{"formula": "aqueous In-O scission with HF as the etching species (In(OH)F(H2O)-OIn(OH)2(H2O) cluster for In2O3)", "case": "3 additional explicit water molecules, 1 M etchant, pathway in which the metal first binds the incoming group", "xc": "LC-ωPBE-D3(BJ)/SMD//B3LYP-D4", "remark": "this method missed its lab check; includes the metal's uptake of water; the metal may hold too few waters; forms with a further bridge, which can be much lower, were left out", "free energy of the pre-reaction complex with respect to the isolated reactants at 25 °C [kJ/mol]": -75.4, "ΔG_TS1 relative to the sum of the isolated reactants (In–F bond making, T = 25 °C) [kJ/mol]": -34.3, "ΔG_PC relative to isolated reactants (T = 25 °C) [kJ/mol]": -61.9}
{"formula": "zinc-blende AlAs", "sg": "F-43m", "case": "Cr on Al's site, charge -1, 4 unpaired electrons, no free-carrier scattering, 1e20 defects/cm³", "xc": "PBEsol (partly with r²SCAN force constants) + T-matrix and Boltzmann transport", "remark": "the same calculation in r2SCAN missed its lab check on dopants that give free carriers; the defect's scattering is probably a little low; leaves out scattering by the defect's spin or reorientation; from a small supercell, whose images affect the defect strongly; sensitive to a small gap between the defect's levels", "mean phonon-defect scattering rate τ⁻¹ at 0.5 THz from the force-constant perturbation V_K alone [ns⁻¹]": 0.39, "mean phonon-defect scattering rate τ⁻¹ at 1 THz from the force-constant perturbation V_K alone [ns⁻¹]": 15, "mean phonon-defect scattering rate τ⁻¹ at 1.5 THz from the force-constant perturbation V_K alone [ns⁻¹]": 170, "mean phonon-defect scattering rate τ⁻¹ at 2 THz from the force-constant perturbation V_K alone [ns⁻¹]": 160, "mean phonon-defect scattering rate τ⁻¹ at 3 THz from the force-constant perturbation V_K alone [ns⁻¹]": 68, "mean phonon-defect scattering rate τ⁻¹ at 4 THz from the force-constant perturbation V_K alone [ns⁻¹]": 58}
{"formula": "interstitial O near the interface of amorphous HfO2 on amorphous InGaZnO4", "case": "5.5 Å into the amorphous HfO2 from interface 2, bonded to 2 Hf + 1 O at charge +2, bonded to 3 Hf at charge -2", "xc": "TASK", "remark": "one site in one model; a metastable level in HSE06; the glass itself may hold the carrier; the defect moves or rebonds away from this site; its depth differs with its charge; the same calculation in HSE06 missed its lab check", "(+2/+1) charge transition level above the a-InGaZnO4 VBM [eV]": 0.44}
{"formula": "bare MgO(100)", "case": "band of the umbrella of CH3 bonded to N (mixed with the antisymmetric deformation of CH3 bonded to Si; 2 modes per cell) at the reacting site after the step SiMe3(NMe2) → SiMe3* + NMe2*, lateral cell size 1.4 nm²", "xc": "rev-vdW-DF2", "remark": "such values missed their lab check in r2SCAN+rVV10; the product may have lower forms", "intensity-weighted centroid of the harmonic frequencies [1/cm]": 1385}
{"formula": "amorphous indium gallium zinc oxide with an atomic ratio of In:Ga:Zn = 1:3:6", "case": "O atom (bonded to 4 Zn; 2.98 Å from the defect) at an O vacancy (charge +2; the missing O was bonded to 2 Ga and 2 Zn; nearest metals Zn at 2.1 Å, Ga at 2.5 Å, Zn at 2.5 Å, Ga at 3.3 Å and Ga at 3.3 Å)", "xc": "r2SCAN", "remark": "not checked against measurements; a learned potential made the glass; includes a lasting rearrangement of the glass; without the cell's charged background, about 0.2 eV higher per unit of positive charge; with the core hole its sign may differ", "O 1s BE shift (initial state only) vs. mean O BE of the defect-free film [eV]": -0.04, "change in the atom's initial-state O 1s binding energy on introducing the defect [eV]": -0.10}
{"formula": "C diffusion along the Σ11 (332)[1-10] symmetric tilt grain boundary in fcc Cu", "xc": "RPBE", "remark": "the same calculation in r2SCAN missed its lab check", "E_a along [1-10], with any defect formation energy included [eV]": 0.59, "E_a along [11-3], with any defect formation energy included [eV]": 1.49, "activation energy difference relative to bulk diffusion, along the easiest direction [eV]": -0.47, "E_a,gb(min) − E_a,bulk + ΔE_seg [eV]": -1.11}
{"formula": "Pca2₁ ZrO2 with 6.25% Sn on the cation sites", "case": "(001)-oriented film, ε = -2% (biaxial), one Zr30Sn2O64 special quasirandom structure, monodomain, x1 along the long cell axis, x3 along P referenced to fluorite", "xc": "r2SCAN", "remark": "not checked against measurements", "piezoelectric modulus e33 [C/m²]": -1.02, "piezoelectric modulus e31 [C/m²]": -1.46, "piezoelectric modulus e32 [C/m²]": -2.03, "piezoelectric modulus e15 [C/m²]": -0.18, "piezoelectric modulus e24 [C/m²]": 0.76}
{"formula": "NH-terminated TiN(111) (1 ML of NH on the sites of the next N layer)", "case": "F atom (bonded to B; accepting an H bond from N; one of 3 alike) of intact adsorbed BF3, adsorbed at an areal density of 1.08/nm²", "xc": "PBEsol ΔSCF on r²SCAN+rVV10 geometries", "remark": "not checked against measurements; an idealized termination", "F 1s binding energy shift relative to F bonded to B in gas-phase BF3 (work function of the adsorbate-free surface added) [eV]": -6.53}